First-principles data

transition-state theory with Eckart tunneling on PW6B95-D3(BJ)//ωB97X-D3(BJ) predicts that the gas-phase silylation SiF4 + Si2H6 → SiH3SiF3 + SiH3F (remark: not checked against measurements) has a log10 of the bimolecular rate constant in cm³/(molecule·s) at 100 °C (high-pressure limit) of -45.0, a log10 of the bimolecular rate constant in cm³/(molecule·s) at 200 °C (high-pressure limit) of -38.4, a log10 of the bimolecular rate constant in cm³/(molecule·s) at 300 °C (high-pressure limit) of -34.1 and a log10 of the bimolecular rate constant in cm³/(molecule·s) at 400 °C (high-pressure limit) of -31.0.
transition-state theory with Eckart tunneling on r2SCAN-D4//ωB97X-D3(BJ) gives the gas-phase reaction Si(CH3)3(NHSi(CH3)3) + Si(CH3)(OSiH3)3 → Si(CH3)4 + Si(CH3)3(NHSi(OSiH3)3) (second reactant: a molecular model of a methyl; surface modeled: a low-k organosilicate) (remark: not checked against measurements) a log10 of the bimolecular rate constant in cm³/(molecule·s) at 100 °C (high-pressure limit) of -53.0, a log10 of the bimolecular rate constant in cm³/(molecule·s) at 200 °C (high-pressure limit) of -45.8, a log10 of the bimolecular rate constant in cm³/(molecule·s) at 300 °C (high-pressure limit) of -41.1 and a log10 of the bimolecular rate constant in cm³/(molecule·s) at 400 °C (high-pressure limit) of -37.7.
transition-state theory with Eckart tunneling on ωB97M-V//ωB97X-D3(BJ) gives the gas-phase reaction SiCl3(CH2CH2CH3) + Si(OCH3)(OSiH3)3 → Si(OSiH3)3(OSiCl2(CH2CH2CH3)) + CH3Cl (second reactant: a molecular model of a methoxy group; surface modeled: silica) (remark: not checked against measurements) a log10 of the bimolecular rate constant in cm³/(molecule·s) at 100 °C (high-pressure limit) of -49.5, a log10 of the bimolecular rate constant in cm³/(molecule·s) at 200 °C (high-pressure limit) of -42.7, a log10 of the bimolecular rate constant in cm³/(molecule·s) at 300 °C (high-pressure limit) of -38.2 and a log10 of the bimolecular rate constant in cm³/(molecule·s) at 400 °C (high-pressure limit) of -35.0.
transition-state theory with Eckart tunneling on PW6B95-D3(BJ)//ωB97X-D3(BJ) predicts that the vapor-phase conversion of GeCl4 and SiH2I2 into GeCl3I and SiH2ClI by exchange of ligands (remark: not checked against measurements) has a log10 of the bimolecular rate constant in cm³/(molecule·s) at 100 °C (high-pressure limit) of -33.8, a log10 of the bimolecular rate constant in cm³/(molecule·s) at 200 °C (high-pressure limit) of -29.8, a log10 of the bimolecular rate constant in cm³/(molecule·s) at 300 °C (high-pressure limit) of -27.2 and a log10 of the bimolecular rate constant in cm³/(molecule·s) at 400 °C (high-pressure limit) of -25.3.
transition-state theory with Eckart tunneling on PW6B95-D3(BJ)//ωB97X-D3(BJ) gives the gas-phase reaction MoOCl4 + SiH3OH → MoO(OSiH3)Cl3 + HCl (second reactant: a molecular model of a lone silanol, in its smallest model; surface modeled: silica) (remark: not checked against measurements) a log10 of the bimolecular rate constant in cm³/(molecule·s) at 100 °C (high-pressure limit) of -17.1, a log10 of the bimolecular rate constant in cm³/(molecule·s) at 200 °C (high-pressure limit) of -16.6, a log10 of the bimolecular rate constant in cm³/(molecule·s) at 300 °C (high-pressure limit) of -16.2 and a log10 of the bimolecular rate constant in cm³/(molecule·s) at 400 °C (high-pressure limit) of -15.9.
transition-state theory with Eckart tunneling on ωB97M-V//ωB97X-D3(BJ) gives the vapor-phase conversion of Nb(CH3)3Cl2 and AlH3 into NbH(CH3)2Cl2 and AlH2(CH3) by exchange of ligands (remark: not checked against measurements; overstated, as the saddle lies below the reactants) a log10 of the bimolecular rate constant in cm³/(molecule·s) at 100 °C (high-pressure limit) of -9.4, a log10 of the bimolecular rate constant in cm³/(molecule·s) at 200 °C (high-pressure limit) of -9.4, a log10 of the bimolecular rate constant in cm³/(molecule·s) at 300 °C (high-pressure limit) of -9.7 and a log10 of the bimolecular rate constant in cm³/(molecule·s) at 400 °C (high-pressure limit) of -10.1.
transition-state theory with Eckart tunneling on ωB97M-V//ωB97X-D3(BJ) predicts that the Al(CH2)(CH3)2 + CH4 abstraction channel of the gas-phase Al(CH3)3 + CH3 reaction has a log10 of the bimolecular rate constant in cm³/(molecule·s) at 100 °C (high-pressure limit) of -18.3, a log10 of the bimolecular rate constant in cm³/(molecule·s) at 200 °C (high-pressure limit) of -17.2, a log10 of the bimolecular rate constant in cm³/(molecule·s) at 300 °C (high-pressure limit) of -16.3 and a log10 of the bimolecular rate constant in cm³/(molecule·s) at 400 °C (high-pressure limit) of -15.7.
transition-state theory with Eckart tunneling on PBE0-D3(BJ)//ωB97X-D3(BJ) gives the gas-phase reaction MoO2Br2 + cyclo[NHSiH2NHSiH2] → MoO2(cyclo[NSiH2NHSiH2])Br + HBr (second reactant: a molecular model of a silazane ring of two Si; surface modeled: silicon nitride) (remark: not checked against measurements; a structure keeps a stray imaginary mode) a log10 of the bimolecular rate constant in cm³/(molecule·s) at 100 °C (high-pressure limit) of -20.3, a log10 of the bimolecular rate constant in cm³/(molecule·s) at 200 °C (high-pressure limit) of -19.2, a log10 of the bimolecular rate constant in cm³/(molecule·s) at 300 °C (high-pressure limit) of -18.5 and a log10 of the bimolecular rate constant in cm³/(molecule·s) at 400 °C (high-pressure limit) of -17.9.
transition-state theory with Eckart tunneling on r2SCAN-D4//ωB97X-D3(BJ) gives the gas-phase reaction Hf(CH3)2Cp2 + cyclo[CH2SiH2CH2SiH2] → Hf(CH2SiH2CH2SiH2(cyclo[CHCHCHCHCH]))(CH3)2Cp (second reactant: a molecular model of a carbosilane ring of two Si; surface modeled: a low-k organosilicate) (remark: not checked against measurements; another of the model's groups binds in the highest saddle, which may lie too low; part of the path wasn't followed, so the barrier may be higher) a log10 of the bimolecular rate constant in cm³/(molecule·s) at 100 °C (high-pressure limit) of -44.7, a log10 of the bimolecular rate constant in cm³/(molecule·s) at 200 °C (high-pressure limit) of -38.7, a log10 of the bimolecular rate constant in cm³/(molecule·s) at 300 °C (high-pressure limit) of -34.7 and a log10 of the bimolecular rate constant in cm³/(molecule·s) at 400 °C (high-pressure limit) of -31.8.
transition-state theory with Eckart tunneling on r2SCAN-D4//ωB97X-D3(BJ) gives the gas-phase reaction HfCl4 + SiH(NH2)3 → HfHCl3 + SiCl(NH2)3 (second reactant: a molecular model of a hydride on nitride; surface modeled: silicon nitride) (remark: not checked against measurements; in ωB97M-V at 300 °C it's limited by the products' separation, so only an upper bound; the pair has a much lower bound form, so the molecule may stay on the site instead; another of the model's groups binds in the highest saddle, which may lie too low; a lower saddle may exist; overstated, as the saddle lies below the reactants; the pair may be trapped as a complex) a log10 of the bimolecular rate constant in cm³/(molecule·s) at 100 °C (high-pressure limit) of -21.0, a log10 of the bimolecular rate constant in cm³/(molecule·s) at 200 °C (high-pressure limit) of -18.3, a log10 of the bimolecular rate constant in cm³/(molecule·s) at 300 °C (high-pressure limit) of -16.8 and a log10 of the bimolecular rate constant in cm³/(molecule·s) at 400 °C (high-pressure limit) of -16.3.
transition-state theory with Eckart tunneling on PW6B95-D3(BJ)//ωB97X-D3(BJ) predicts that the gas-phase formation of BClF2 and HF from BF3 and HCl by protonolysis (remark: the same calculation in ωB97M-V missed its lab check on rates) has a log10 of the bimolecular rate constant in cm³/(molecule·s) at 100 °C (high-pressure limit) of -28.7, a log10 of the bimolecular rate constant in cm³/(molecule·s) at 200 °C (high-pressure limit) of -25.3, a log10 of the bimolecular rate constant in cm³/(molecule·s) at 300 °C (high-pressure limit) of -23.1 and a log10 of the bimolecular rate constant in cm³/(molecule·s) at 400 °C (high-pressure limit) of -21.5.
transition-state theory with Eckart tunneling on PBE0-D3(BJ)//ωB97X-D3(BJ) (ωB97X-V for some structures) gives gas-phase silyl group transfer between MoOCl4 and SiH2Cl2 producing MoO(SiHCl2)Cl3 and HCl (remark: not checked against measurements) a log10 of the bimolecular rate constant in cm³/(molecule·s) at 100 °C (high-pressure limit) of -30.3, a log10 of the bimolecular rate constant in cm³/(molecule·s) at 200 °C (high-pressure limit) of -26.9, a log10 of the bimolecular rate constant in cm³/(molecule·s) at 300 °C (high-pressure limit) of -24.7 and a log10 of the bimolecular rate constant in cm³/(molecule·s) at 400 °C (high-pressure limit) of -23.1.
transition-state theory with Eckart tunneling on PW6B95-D3(BJ)//ωB97X-D3(BJ) predicts that the formation of Rh(CH2CHCH2)(C2H5)I(CO)2 from Rh(CH2CHCH2)(CO)2 and CH3CH2I by gas-phase oxidative addition (remark: the same calculation in ωB97M-V missed its lab check on rates; may be far slower at low pressure; backside and radical paths weren't searched) has a log10 of the bimolecular rate constant in cm³/(molecule·s) at 100 °C (high-pressure limit) of -34.6, a log10 of the bimolecular rate constant in cm³/(molecule·s) at 200 °C (high-pressure limit) of -30.5, a log10 of the bimolecular rate constant in cm³/(molecule·s) at 300 °C (high-pressure limit) of -27.8 and a log10 of the bimolecular rate constant in cm³/(molecule·s) at 400 °C (high-pressure limit) of -25.9.
transition-state theory with Eckart tunneling on CCSD(T)//ωB97X-D3(BJ) predicts that the gas-phase protolysis SiH2Cl2 + N2H4 → SiH2ClNHNH2 + HCl (remark: the same calculation in ωB97M-V missed its lab check on rates) has a log10 of the bimolecular rate constant in cm³/(molecule·s) at 100 °C (high-pressure limit) of -18.7, a log10 of the bimolecular rate constant in cm³/(molecule·s) at 200 °C (high-pressure limit) of -17.8, a log10 of the bimolecular rate constant in cm³/(molecule·s) at 300 °C (high-pressure limit) of -17.1 and a log10 of the bimolecular rate constant in cm³/(molecule·s) at 400 °C (high-pressure limit) of -16.6.
transition-state theory with Eckart tunneling on PW6B95-D3(BJ)//ωB97X-D3(BJ) predicts that the formation of RhH3(CO)3 from RhH(CO)3 and H2 by gas-phase oxidative addition (remark: the same calculation in ωB97M-V missed its lab check on rates; a lower saddle may exist; overstated, as the saddle lies below the reactants; may be far slower at low pressure) has a log10 of the bimolecular rate constant in cm³/(molecule·s) at 100 °C (high-pressure limit) of -15.4, a log10 of the bimolecular rate constant in cm³/(molecule·s) at 200 °C (high-pressure limit) of -14.7, a log10 of the bimolecular rate constant in cm³/(molecule·s) at 300 °C (high-pressure limit) of -14.2 and a log10 of the bimolecular rate constant in cm³/(molecule·s) at 400 °C (high-pressure limit) of -13.9.
transition-state theory with Eckart tunneling on ωB97M-V//ωB97X-D3(BJ) gives the gas-phase reaction MoH2Cp2 + Si(NH2)4 → MoH(NH2)Cp2 + SiH(NH2)3 (second reactant: a molecular model of an amino group; surface modeled: silicon nitride) (remark: not checked against measurements) a log10 of the bimolecular rate constant in cm³/(molecule·s) at 100 °C (high-pressure limit) of -48.0, a log10 of the bimolecular rate constant in cm³/(molecule·s) at 200 °C (high-pressure limit) of -41.2, a log10 of the bimolecular rate constant in cm³/(molecule·s) at 300 °C (high-pressure limit) of -36.8 and a log10 of the bimolecular rate constant in cm³/(molecule·s) at 400 °C (high-pressure limit) of -33.6.